DFT results

When an In atom (bonded to 6 O; 3.31 Å from the defect) at an O vacancy holding one H (charge +1; as H on metal; the missing O was bonded to 3 In; nearest metals In at 1.9 Å, In at 2.2 Å, In at 2.8 Å, In at 3.3 Å and In at 3.6 Å) in amorphous In-Ga-Zn oxide (In:Ga:Zn = 10:1:1) is calculated with HSE06 on r2SCAN geometries (remark: such values missed their lab check, which had only other elements; a learned potential made the glass), the quadrupole coupling C_Q of ¹¹⁵In is 188 MHz.
When an In atom (bonded to 6 O at 2.08 to 2.64 Å) in low-density non-crystalline InGaZnO4 (mass density 4.75 g/cm³) (defect-free, quenched sample 6) is calculated with HSE06 on r2SCAN geometries (remark: such values missed their lab check, which had only other elements; a learned potential made the glass; the sign means little, as η is near 1), the quadrupole coupling C_Q of ¹¹⁵In is -224 MHz.
We ran LAK on r2SCAN geometries on an In atom (bonded to 6 O; 2.75 Å from the defect) at interstitial H (charge +1; as a hydroxyl; nearest metals In at 2.3 Å, In at 2.6 Å, In at 2.7 Å, In at 2.7 Å and Ga at 3.0 Å) in amorphous oxide with a metal composition of In:Ga:Zn = 2:2:1 (remark: such values missed their lab check, which had only other elements; a learned potential made the glass; includes a lasting rearrangement of the glass; the sign means little, as η is near 1) and found that its quadrupole coupling C_Q of ¹¹⁵In is -135 MHz.
When an In atom (bonded to 6 O at 2.07 to 2.28 Å) in amorphous oxide with a metal composition of In:Ga:Zn = 4:1:1 (defect-free, quenched sample 1) is calculated with r2SCAN (remark: such values missed their lab check, which had only other elements; a learned potential made the glass), the quadrupole coupling C_Q of ¹¹⁵In is 120 MHz and the field-gradient asymmetry η is 0.81.
We ran HSE06 on r2SCAN geometries on an In atom (bonded to 6 O at 2.14 to 2.32 Å) in amorphous oxide with a metal composition of In:Ga:Zn = 4:2:3 (defect-free, quenched sample 1) (remark: such values missed their lab check, which had only other elements; a learned potential made the glass) and found that its quadrupole coupling C_Q of ¹¹⁵In is 196 MHz.
When an In atom (bonded to 6 O; 3.64 Å from the defect) at interstitial H (charge -1; as H on metal; nearest metals In at 1.8 Å, Zn at 1.8 Å, In at 3.0 Å, Zn at 3.1 Å and Zn at 3.2 Å) in amorphous oxide with a metal composition of In:Ga:Zn = 2:1:2 is calculated with r2SCAN (remark: such values missed their lab check, which had only other elements; a learned potential made the glass; usually not the lowest form at this charge), the quadrupole coupling C_Q of ¹¹⁵In is 186 MHz and the field-gradient asymmetry η is 0.77.
When an In atom (bonded to 6 O at 2.09 to 2.33 Å) in amorphous oxide with a metal composition of In:Ga:Zn = 2:1:1 (defect-free, quenched sample 5) is calculated with LAK on r2SCAN geometries (remark: such values missed their lab check, which had only other elements; a learned potential made the glass), the quadrupole coupling C_Q of ¹¹⁵In is -241 MHz.
When an In atom (with a share of the trapped electrons; neighbours O at 2.07, 2.15, 2.16 and 2.19 Å; nearest metal In at 2.87 Å; 2.19 Å from the defect) at an O vacancy (charge 0; the missing O was bonded to 4 In; nearest metals In at 1.8 Å, In at 2.2 Å, In at 2.3 Å, In at 2.4 Å and Ga at 3.6 Å) in amorphous indium-gallium oxide (3:1 In:Ga) is calculated with HSE06 on r2SCAN geometries (remark: such values missed their lab check, which had only other elements; a learned potential made the glass), the quadrupole coupling C_Q of ¹¹⁵In is 249 MHz and the field-gradient asymmetry η is 0.63.
When an In atom (bonded to 5 O; 3.48 Å from the defect) at an O vacancy (charge 0; the missing O was bonded to 1 In and 3 Ga; nearest metals Ga at 1.3 Å, In at 2.2 Å, Ga at 2.4 Å, Ga at 3.0 Å and In at 3.5 Å) in amorphous indium-gallium oxide (1:5 In:Ga) is calculated with r2SCAN (remark: such values missed their lab check, which had only other elements; a learned potential made the glass), the quadrupole coupling C_Q of ¹¹⁵In is -191 MHz and the field-gradient asymmetry η is 0.23.
We ran HSE06 on r2SCAN geometries on an In atom (bonded to 5 O and 1 H; to 6 O without the defect; 2.20 Å from the defect) at an O vacancy holding one H (charge +1; as H on metal; the missing O was bonded to 3 In and 1 Zn; nearest metals Zn at 2.0 Å, In at 2.2 Å, In at 2.2 Å, In at 2.7 Å and Zn at 3.3 Å) in amorphous indium-zinc oxide (1:1 In:Zn) (remark: such values missed their lab check, which had only other elements; a learned potential made the glass) and found that its quadrupole coupling C_Q of ¹¹⁵In is -188 MHz.
When an In atom (neighbours O at 2.10, 2.23, 2.24, 2.30 and 2.35 Å; H at 1.85 Å; nearest metal In at 3.12 Å; 1.85 Å from the defect) at an O vacancy holding one H (charge +1; as H on metal; the missing O was bonded to 3 In and 1 Zn; nearest metals In at 2.0 Å, In at 2.4 Å, In at 2.5 Å, Zn at 2.9 Å and In at 3.4 Å) in amorphous oxide with a metal composition of In:Ga:Zn = 5:1:3 is calculated with LAK on r2SCAN geometries (remark: such values missed their lab check, which had only other elements; a learned potential made the glass; the structure isn't a minimum in HSE06), the quadrupole coupling C_Q of ¹¹⁵In is -269 MHz and the field-gradient asymmetry η is 0.32.
We ran LAK on r2SCAN geometries on an In atom (bonded to 6 O; 3.69 Å from the defect) at interstitial H (charge -1; as a hydroxyl; nearest metals In at 2.7 Å, In at 2.9 Å, In at 2.9 Å, In at 3.0 Å and In at 3.2 Å) in amorphous-phase In2O3 (remark: such values missed their lab check, which had only other elements; a learned potential made the glass; the structure isn't a minimum in HSE06; it may ionize in a larger cell; metals trap two of the electrons, and in HSE06 such forms are almost never as stable as charge +1; includes a lasting rearrangement of the glass) and found that its quadrupole coupling C_Q of ¹¹⁵In is 310 MHz.
We ran HSE06 on r2SCAN geometries on an In atom (bonded to 5 O; 3.97 Å from the defect) at an O vacancy (charge +2; the missing O was bonded to 2 In and 2 Zn; nearest metals Zn at 2.2 Å, In at 2.4 Å, In at 2.5 Å, Zn at 2.7 Å and Ga at 3.4 Å) in amorphous oxide with a metal composition of In:Ga:Zn = 3:1:1 (remark: such values missed their lab check, which had only other elements; a learned potential made the glass; the sign means little, as η is near 1) and found that its quadrupole coupling C_Q of ¹¹⁵In is -156 MHz.
When an In atom (bonded to 6 O; 3.44 Å from the defect) at interstitial H (charge +1; as a hydroxyl; nearest metals Ga at 2.5 Å, Ga at 2.6 Å, In at 2.7 Å, In at 3.0 Å and In at 3.0 Å) in amorphous In-Ga oxide (In:Ga = 1:1) is calculated with r2SCAN (remark: such values missed their lab check, which had only other elements; a learned potential made the glass), the quadrupole coupling C_Q of ¹¹⁵In is -111 MHz and the field-gradient asymmetry η is 0.61.
When an In atom (bonded to 6 O; 3.47 Å from the defect) at an O vacancy (charge +2; the missing O was bonded to 1 In and 3 Zn; nearest metals Zn at 1.8 Å, Zn at 2.4 Å, Zn at 2.5 Å, Zn at 2.9 Å and In at 3.2 Å) in amorphous oxide with a metal composition of In:Ga:Zn = 5:1:6 is calculated with LAK on r2SCAN geometries (remark: such values missed their lab check, which had only other elements; a learned potential made the glass), the quadrupole coupling C_Q of ¹¹⁵In is 157 MHz.
We ran HSE06 on r2SCAN geometries on an In atom (bonded to 6 O; 3.96 Å from the defect) at interstitial H (charge -1; as H on metal; nearest metals Zn at 1.6 Å, Zn at 1.7 Å, In at 2.9 Å, In at 3.1 Å and Zn at 3.3 Å) in amorphous In-Ga-Zn oxide (In:Ga:Zn = 2:1:3) (remark: such values missed their lab check, which had only other elements; a learned potential made the glass; usually not the lowest form at this charge) and found that its quadrupole coupling C_Q of ¹¹⁵In is 298 MHz.
We ran r2SCAN on an In atom (bonded to 6 O; 3.38 Å from the defect) at an O vacancy holding two H (charge +2; as one H on metal and a hydroxyl; the missing O was bonded to 2 In, 1 Ga and 1 Zn; nearest metals Zn at 2.0 Å, Ga at 2.1 Å, In at 2.5 Å, In at 2.9 Å and Ga at 3.2 Å) in amorphous oxide with a metal composition of In:Ga:Zn = 1:2:1 (remark: such values missed their lab check, which had only other elements; a learned potential made the glass; the sign means little, as η is near 1) and found that its quadrupole coupling C_Q of ¹¹⁵In is -155 MHz and its field-gradient asymmetry η is 0.93.
When an In atom (bonded to 5 O; 2.59 Å from the defect) at interstitial H (charge +1; as a hydroxyl; nearest metals Zn at 2.1 Å, Zn at 2.4 Å, In at 2.6 Å, In at 2.7 Å and Zn at 2.7 Å) in amorphous indium-zinc oxide (1:3 In:Zn) is calculated with HSE06 on r2SCAN geometries (remark: such values missed their lab check, which had only other elements; a learned potential made the glass; includes a lasting rearrangement of the glass), the quadrupole coupling C_Q of ¹¹⁵In is -190 MHz.
When an In atom (bonded to 6 O; 2.36 Å from the defect) at an O vacancy holding one H (charge -1; as H on metal; the missing O was bonded to 2 In, 1 Ga and 1 Zn; nearest metals Zn at 1.9 Å, Ga at 2.0 Å, In at 2.1 Å, In at 2.4 Å and Ga at 3.4 Å) in amorphous oxide with a metal composition of In:Ga:Zn = 3:1:2 is calculated with r2SCAN (remark: such values missed their lab check, which had only other elements; a learned potential made the glass; it may ionize in a larger cell; metals trap two of the electrons, and in HSE06 such forms are almost never as stable as charge +1), the quadrupole coupling C_Q of ¹¹⁵In is 185 MHz and the field-gradient asymmetry η is 0.87.
We ran LAK on r2SCAN geometries on an In atom (neighbours O at 2.14, 2.15, 2.22 and 2.27 Å; H at 1.77 Å; nearest metal Ga at 2.98 Å; 1.77 Å from the defect) at an O vacancy holding one H (charge +1; as H on metal; the missing O was bonded to 2 In and 1 Zn; nearest metals In at 1.9 Å, Zn at 2.3 Å, In at 2.6 Å, Ga at 2.9 Å and Ga at 3.3 Å) in amorphous In-Ga-Zn oxide (In:Ga:Zn = 3:2:1) (remark: such values missed their lab check, which had only other elements; a learned potential made the glass; includes a lasting rearrangement of the glass) and found that its quadrupole coupling C_Q of ¹¹⁵In is -281 MHz and its field-gradient asymmetry η is 0.27.
When an In atom (with a share of the trapped electrons; neighbours O at 2.12, 2.20, 2.35, 2.39 and 2.44 Å; nearest metal In at 2.74 Å; 2.7 Å from the defect) at interstitial H (charge -1; as a hydroxyl; nearest metals Ga at 2.4 Å, In at 2.7 Å, In at 2.8 Å, Zn at 3.0 Å and In at 3.0 Å) in amorphous oxide with a metal composition of In:Ga:Zn = 1:1:2 is calculated with HSE06 on r2SCAN geometries (remark: such values missed their lab check, which had only other elements; a learned potential made the glass; it may ionize in a larger cell; metals trap two of the electrons, and in HSE06 such forms are almost never as stable as charge +1; includes a lasting rearrangement of the glass), the quadrupole coupling C_Q of ¹¹⁵In is -337 MHz and the field-gradient asymmetry η is 0.65.
When an In atom (bonded to 5 O; 3.12 Å from the defect) at an O vacancy holding one H (charge +1; as H on metal; the missing O was bonded to 2 In and 1 Ga; nearest metals In at 2.0 Å, In at 2.1 Å, Ga at 2.8 Å, In at 3.1 Å and Ga at 3.2 Å) in amorphous In-Ga oxide (In:Ga = 2:1) is calculated with LAK on r2SCAN geometries (remark: such values missed their lab check, which had only other elements; a learned potential made the glass; includes a lasting rearrangement of the glass), the quadrupole coupling C_Q of ¹¹⁵In is 140 MHz.